Simulation summary

Hf$_{2}$CuGa (Amm2) by r²SCAN → formation energy per atom -0.4 eV/atom
K$_{2}$CuHgF$_{6}$ (I4/m) by r2SCAN+U → formation energy per atom -2.3 eV/atom
Ti$_{4}$Ru$_{3}$Pt (Pmmm) by r²SCAN → formation energy per atom -0.8 eV/atom
KNpTeSe (R3m) by r2SCAN+rVV10 → formation energy per atom -1.6 eV/atom
Ti$_{4}$FeRu$_{5}$ (P4/mmm) by r²SCAN → formation energy per atom -0.7 eV/atom
Fe2Ta11Se8 (Pnnm) by r²SCAN → formation energy per atom -0.6 eV/atom
Ba$_{2}$Ag$_{4}$Sn$_{3}$Bi (P$\bar{4}$m2) by r²SCAN → formation energy per atom -0.4 eV/atom
Sr2CaNbO6 (C2/m) by r²SCAN → formation energy per atom -3.0 eV/atom
Sc$_{5}$Al$_{2}$Bi$_{2}$ (Cmce) by r²SCAN → formation energy per atom -0.6 eV/atom
Co$_{2}$RhGa$_{3}$ (P4/mmm) by r²SCAN → formation energy per atom -0.4 eV/atom
Mg$_{2}$Ti$_{4}$CN (P$\bar{3}$m1) by r²SCAN → formation energy per atom -0.8 eV/atom
C$_{13}$H$_{16}$N$_{2}$O$_{5}$ (P$\bar{1}$) by r2SCAN+rVV10 → formation energy per atom -0.3 eV/atom